With DFT-LDA, we obtain for a neutral zirconium vacancy (V_Zr) in β-ZrSi [Cmcm] (supercell of 24 atoms) a density of states within about 0.4 eV of the Fermi level of 0.427 states/eV per atom.
Calculations on a thin (110)-oriented layer of LiZnP (about 8 Å thick, with silver in place of the outermost lithium) with HSE06@PBE yield a calculated band gap of 1.18 eV.
With DFT (PBE), we obtain for the marcasite-type CrSb2(001) surface (thickness t = 6.3 Å) (remark: doubtful: it includes the strain energy of another functional's geometry) a surface energy of 0.71 J/m2.
Calculations on the (010) surface of PdPt5Ge3 [Amm2] (17.3 Å film) with DFT (PBE) yield a work function of 5.03 eV.
Calculations on a sheet of NiGa2S4 [P-3m1] (2 layers) with r2SCAN+D3(BJ) (remark: not the ground state) yield an electron affinity of 3.73 eV.
Calculations on P substituting for Se in a sheet of NbSSe (8.33% P) with r2SCAN+rVV10 (remark: doubtful) yield a work function of 6.07 eV.
Calculations on the rutile IrO2(001) surface (thickness t = 4.7 Å) with DFT (PBE) yield a work function of 4.75 eV.
With DFT (PBE), we obtain for the ordered In0.75Ga0.25N(010) surface [Cm] (thickness t = 5.2 Å) an ionization energy of 5.22 eV.